Calculated properties

When Ni2GeSi (Pmm2) (+0.8% uniaxial strain along [001]) is calculated with DFT-PBEsol, the average DOS within approximately ±0.2 eV of the Fermi level is 0.314 states/eV per atom, the mean carrier speed at the Fermi energy is 5.933 10⁵ m/s and the uniaxial stress σ (positive in tension) is 2.088 GPa.
We ran WC on Pd3Ti3GeSi2 (P-62m, #189) and found that its average DOS within approximately ±0.2 eV of the Fermi level is 0.541 states/eV per atom.
We ran DFT-PBEsol on TiZrHfN3 (Imm2, #44) (uniaxially strained by -0.8% along [100]) and found that its average DOS within approximately ±0.2 eV of the Fermi level is 0.383 states/eV per atom, its strain-induced change in total energy is 0.854 meV per atom and its uniaxial stress σ (positive in tension) is -3.132 GPa.
When In2Ag2Si (Cm, #8) is calculated with DFT (LDA) (remark: doubtful: the k-mesh, or the interpolation on it, may be too coarse), the average DOS within approximately ±0.2 eV of the Fermi level is 0.363 states/eV per atom.
We ran DFT (r2SCAN) on CuRh3 (Pmmm, #47) and found that its average DOS within approximately ±0.2 eV of the Fermi level is 1.280 states/eV per atom and its mean carrier speed at the Fermi energy is 2.883 10⁵ m/s.
When Si2CGe (Pm, #6) is calculated with DFT (r2SCAN), the average DOS within approximately ±0.2 eV of the Fermi level is 0.050 states/eV per atom.
We ran DFT-PBEsol on rock-salt columbium carbide (Fm-3m, #225) (keeping the NbN lattice) and found that its average DOS within approximately ±0.2 eV of the Fermi level is 0.341 states/eV per atom and its mean carrier speed at the Fermi energy is 8.525 10⁵ m/s.
We ran DFT-PBE on CsCl-type LiAg (Pm-3m) and found that its average DOS within approximately ±0.2 eV of the Fermi level is 0.295 states/eV per atom, its mean carrier speed at the Fermi energy is 10.09 10⁵ m/s, its shear modulus (VRH average) is 13.24 GPa, its Young's modulus (Voigt–Reuss–Hill average) is 35.96 GPa, its C11 is 46.74 GPa and its C12 is 40.10 GPa.
When Ga2S2Se (P-3m1, #164) (under an applied pressure of 2 GPa) is calculated with RPBE+D3, the average DOS within approximately ±0.2 eV of the Fermi level is 0.407 states/eV per atom.
When In4Sb3As (P3m1, #156) (keeping the Ga4Sb3As lattice) is calculated with DFT-PBEsol, the average DOS within approximately ±0.2 eV of the Fermi level is 0.031 states/eV per atom.
When IrLaGe3 (I4mm, #107) is calculated with DFT (r2SCAN), the average DOS within approximately ±0.2 eV of the Fermi level is 0.276 states/eV per atom.
When Pb3C2Ge (P3m1, #156) (uniaxially strained by +4.5% along [0001]) is calculated with PW91, the average DOS within approximately ±0.2 eV of the Fermi level is 0.317 states/eV per atom.
We ran RPBE on CaF2-type nickel disilicide (under an applied pressure of 1.5 GPa) and found that its average DOS within approximately ±0.2 eV of the Fermi level is 0.300 states/eV per atom and its mean carrier speed at the Fermi energy is 6.826 10⁵ m/s.
We ran DFT-PBE on B1 tantalum(IV) carbide and found that its average DOS within approximately ±0.2 eV of the Fermi level is 0.323 states/eV per atom and its mean carrier speed at the Fermi energy is 9.428 10⁵ m/s.
We ran LAK on AuBa2SbSe4 (Pmmm, #47) and found that its average DOS within approximately ±0.2 eV of the Fermi level is 0.207 states/eV per atom.
When CsCl-type InRh (Pm-3m, #221) is calculated with SCAN, the average DOS within approximately ±0.2 eV of the Fermi level is 0.526 states/eV per atom and the mean carrier speed at the Fermi energy is 3.939 10⁵ m/s.
We ran DFT-PBE on FeB-type titanium monosilicide (Pnma, #62) (under biaxial strain of -1.5% in the (010) plane) and found that its average DOS within approximately ±0.2 eV of the Fermi level is 0.268 states/eV per atom.
When RuNiPd (Fmm2) is calculated with DFT-PBE, the average DOS within approximately ±0.2 eV of the Fermi level is 1.696 states/eV per atom, the mean carrier speed at the Fermi energy is 2.838 10⁵ m/s, the near-E_F spin polarization is -12.09 % and the maximum spin magnetic moment on a single atom is 0.416 μ_B.
When cubic monostrontium ruthenate (Pm-3m, #221) is calculated with DFT-PBE (remark: not the ground state), the average DOS within approximately ±0.2 eV of the Fermi level is 0.408 states/eV per atom, the near-E_F spin polarization is -9.09 % and the ΔE relative to C2/m is 8.17 meV per atom.
We ran DFT (LDA) on In2ScP2Sb (P-6m2, #187) and found that its average DOS within approximately ±0.2 eV of the Fermi level is 0.396 states/eV per atom.
When PbSn2Ca (P4/mmm, #123) (keeping the LaSn2Pb lattice) is calculated with DFT (LDA) (remark: doubtful), the average DOS within approximately ±0.2 eV of the Fermi level is 0.369 states/eV per atom and the mean carrier speed at the Fermi energy is 5.387 10⁵ m/s.
We ran DFT (r2SCAN) on SnAs (Fm-3m) (on the lattice of SnP) and found that its average DOS within approximately ±0.2 eV of the Fermi level is 0.271 states/eV per atom and its mean carrier speed at the Fermi energy is 16.42 10⁵ m/s.
When ZrNb3N4 (C2/m, #12) (keeping the Hf3ZrN4 lattice) is calculated with DFT-PBEsol, the average DOS within approximately ±0.2 eV of the Fermi level is 0.346 states/eV per atom.
When InHgLa6C2 (P4/mmm, #123) is calculated with AM05, the average DOS within approximately ±0.2 eV of the Fermi level is 0.953 states/eV per atom.
When Ir2GdKSe6 (P4/mmm, #123) is calculated with DFT (r2SCAN), the average DOS within approximately ±0.2 eV of the Fermi level is 0.737 states/eV per atom and the near-E_F spin polarization is -3.36 %.
When δ′-niobium(III) nitride (input structure in space group P63/mmc) is calculated with DFT (LDA), the average DOS within approximately ±0.2 eV of the Fermi level is 0.210 states/eV per atom and the mean carrier speed at the Fermi energy is 4.424 10⁵ m/s.
When RuFeCr2N (P4/mmm, #123) (under an applied pressure of 3 GPa) is calculated with LDA (VWN), the average DOS within approximately ±0.2 eV of the Fermi level is 1.174 states/eV per atom.
When NbCrTiN3 (Imm2, #44) (under an applied pressure of 16 GPa) is calculated with DFT-PBEsol, the average DOS within approximately ±0.2 eV of the Fermi level is 0.448 states/eV per atom, the near-E_F spin polarization is -3.10 % and the maximum spin magnetic moment on a single atom is 1.809 μ_B.
We ran DFT (r2SCAN) on ZrNbO4 (P-4m2, #115) and found that its average DOS within approximately ±0.2 eV of the Fermi level is 0.635 states/eV per atom.
We ran DFT (LDA) on Cd2SeTe (R-3m, #166) and found that its average DOS within approximately ±0.2 eV of the Fermi level is 0.348 states/eV per atom and its mean carrier speed at the Fermi energy is 4.892 10⁵ m/s.
When AuBa2SbS4 (Pmmm, #47) is calculated with PBE+D3(BJ), the average DOS within approximately ±0.2 eV of the Fermi level is 0.275 states/eV per atom.
When Ni3Cu3Sn2 (R-3m) (at 5 GPa) is calculated with DFT-PBE, the average DOS within approximately ±0.2 eV of the Fermi level is 0.418 states/eV per atom.